| Compound | Space group | Case | Theory | Remark | E_f [eV] |
|---|---|---|---|---|---|
| Cd4Hg2Se3Te3 | P3m1 | neutral Te-on-Se antisite (site 1 of 3), 36-atom cell, from the pure elements | DFT-LDA | doubtful: it includes the strain energy of another functional's geometry | 0.11 |
| Sc6InS4 | P21/m | neutral interstitial scandium (Sc_{i}), 44-atom supercell, elemental reference states | DFT-LDA | doubtful: it includes the strain energy of another functional's geometry | 2.39 |